Computed values

HfNb2Be9 in R-3m; r²SCAN; total DOS at the Fermi energy calculated with SOC 0.32 per eV per atom; cohesive energy including spin-orbit coupling 4.67 eV/atom
BaLa2F8 in C2/m; r²SCAN shifted to the HSE06 gap; direct optical absorption onset E_onset at 1 μm⁻¹ 8.65 eV; calculated onset energy in excess of the band gap Eg 0.30 eV; direct optical absorption onset E_onset at 10 μm⁻¹ 9.02 eV; optical absorption coefficient for vertical transitions at a wavelength of 589 nm 0.00 per μm; ideal PCE at 0.5 μm absorber thickness (direct transitions only) 0.0 %
C11H19Cl2FeN2PS in P-1; r²SCAN+rVV10; electron effective mass along a direction 11° from [100] 49 m_0
MgRh4ZnAl2 in P4/mmm; r²SCAN; avg. Bader vol. (Mg) 4.7 Å³; avg. Bader vol. (Rh) 20.3 Å³; avg. Bader vol. (Zn) 10.3 Å³; avg. Bader vol. (Al) 5.8 Å³
Lu2Si2O7 in P2_1/c; r²SCAN shifted to the HSE06 gap; n∞ 1.74; electronic contribution to the dielectric constant 3.03; real refractive index (589 nm) 1.76; Δn (long-wavelength limit) 0.043; birefringence value (Δn) at λ = 589 nm 0.045; Abbe number 68; vs measured: Lu2Si2O7 (C2/m): refractive index 1.74 (Ce-doped)
C12H7CeN2O7 in Cc; r²SCAN+rVV10; volume per atom 10 Å3/atom
SrMg2Sn2O7 in I4/mmm; r²SCAN; E above hull 68 meV per atom; cohesive energy 5.07 eV/atom; mass per unit volume 5.58 g/cc; DFT+SOC formation energy -2.426 eV/atom
YZrIn2 in Cmmm; r²SCAN; avg. Bader vol. (Y) 17.4 Å³; avg. Bader vol. (Zr) 20.3 Å³; avg. Bader vol. (In) 29.1 Å³
Li2TaNbS4 in P-6m2; r²SCAN; 5d-projected electron count per Ta site in the occupied bands 4.0; 4d-projected electron count per Nb site in the occupied bands 4.2; occupied Nb 4d band center relative to the valence band maximum -3.75 eV; 3p-projected electron count per S site in the occupied bands 4.7; occupied S 3p band center relative to the valence band maximum -4.83 eV
Pd4BBi in C2/c; r²SCAN; total DOS at the Fermi energy calculated with SOC 0.32 per eV per atom
Pt5Cu3 in R-3m; r²SCAN; electric field gradient Vzz at Cu 1.97 ×10²¹ V/m²; EFG asymmetry (Cu) 0.42; unsigned quadrupole coupling constant (QCC) of Cu 10.5 MHz; highest-frequency Cu NQR line 5.40 MHz
C14H14F2N2NiO10S2 in P-1; r²SCAN+rVV10; avg. Bader vol. (F) 14.5 Å³
Ta3WMo8 in Immm; r²SCAN; plasma energy 6.21 eV; √⟨v_F²⟩ 7.34 ×10⁵ m/s; figure of merit ρ0λ 10.3 ×10⁻¹⁶ Ω m²; plasma frequency along the direction where it is lowest 6.00 eV; largest principal value of ωp 6.44 eV; ρλ along the most favorable axis 10.2 ×10⁻¹⁶ Ω m²
TiRhPdCu in Pmmm; r²SCAN; electric field gradient Vzz at Pd -7.26 ×10²¹ V/m²; EFG asymmetry (Pd) 0.99; unsigned quadrupole coupling constant (QCC) of Pd 116 MHz; highest-frequency Pd NQR line 30.7 MHz; electric field gradient Vzz at Cu -2.86 ×10²¹ V/m²; EFG asymmetry (Cu) 0.35
Ni7GeP2 in I4/mmm; r²SCAN; volume per atom 11 Å3/atom
Nb2AuAl3 in P6_3/mmc; r²SCAN; calculated E_gap 0.0 eV
FrSbO3 in R-3; r²SCAN+rVV10; ΔHf -1.7 eV/atom
SrIrPtGe2 in P4/nmm; r²SCAN; 4p-projected electron count per Ge site in the occupied bands 2.9; Ge 4p-band center vs. EF (occupied states) -3.83 eV
Ba6Pd2HBr3 in C2/m; r²SCAN+rVV10; interband imaginary permittivity ε″ at 0.5 eV 14; interband imaginary permittivity ε″ at 0.75 eV 20; interband imaginary permittivity ε″ at 1 eV 8.8; interband imaginary permittivity ε″ at 1.25 eV 5.1; interband imaginary permittivity ε″ at 1.5 eV 3.0; interband imaginary permittivity ε″ at 2 eV 2.9
La2NiGa4Sn2 in I4/mmm; r²SCAN; 5p-projected electron count per Sn site in the occupied bands 2.5; Sn 5p-band center vs. EF (occupied states) -3.21 eV
β-BaHf(PO4)2; r²SCAN; 11 component of the elastic stiffness tensor in Voigt notation 178 GPa; 12 component of the elastic stiffness tensor in Voigt notation 81.5 GPa; 13 component of the elastic stiffness tensor in Voigt notation 31.6 GPa; 33 component of the elastic stiffness tensor in Voigt notation 82.8 GPa; 44 component of the elastic stiffness tensor in Voigt notation 45.7 GPa; 14 component of the elastic stiffness tensor in Voigt notation 13.7 GPa
GdY2Cu3In3 in Amm2; r²SCAN; 5d-projected electron count per Gd site in the occupied bands 2.3; Gd 5d-band center vs. EF (occupied states) -2.10 eV; 4f-projected electron count per Gd site in the occupied bands 7.0; Gd 4f-band center vs. EF (occupied states) -5.41 eV; 4d-projected electron count per Y site in the occupied bands 2.1; Y 4d-band center vs. EF (occupied states) -2.07 eV
SrRhSb in P2_1/c; r²SCAN+rVV10; total DOS at the Fermi energy calculated with SOC 0.25 per eV per atom
Rb2Pu(PO4)2 in P-3; r²SCAN+U; calculated E_gap 2.0 eV
HfPd6Sb in P4/mmm; r²SCAN; minimum Pd–Pd interatomic distance 2.78 angstrom; minimum hafnium–palladium bond distance d_min 2.79 angstrom; minimum palladium–antimony bond distance d_min 2.84 angstrom
LaScRh in P4/nmm; r²SCAN; minimum lanthanum–rhodium bond distance d_min 2.60 angstrom; minimum scandium–rhodium bond distance d_min 2.76 angstrom
TiMn3Co4 in Im-3m; r²SCAN; 11 component of the elastic stiffness tensor in Voigt notation 296 GPa; 12 component of the elastic stiffness tensor in Voigt notation 133 GPa; 44 component of the elastic stiffness tensor in Voigt notation 127 GPa
NbZn2Ga in P4/mmm; r²SCAN; R(450 nm) 47 %; R(550 nm) 45 %; R(633 nm) 44 %; R(650 nm) 44 %
TiMo2Ga in Ama2; r²SCAN; average interband contribution to Im(ε) in the 800–2500 nm range 50
La4Ir2Br in R-3m; r²SCAN+rVV10; 4p-projected electron count per Br site in the occupied bands 5.4; Br 4p-band center vs. EF (occupied states) -5.83 eV
Th2CoB10 in Pbam; r²SCAN; G-modulus 174 GPa; Young's modulus of elasticity 413 GPa; negative ratio of transverse to axial strain 0.18; mass per unit volume 7.98 g/cc; bulk modulus of elasticity 218 GPa; Ranganathan–Ostoja-Starzewski anisotropy index 0.23
1T-CrS2; r²SCAN+rVV10; interband imaginary permittivity ε″ at 3 eV 11; interband imaginary permittivity ε″ at 5 eV 8.3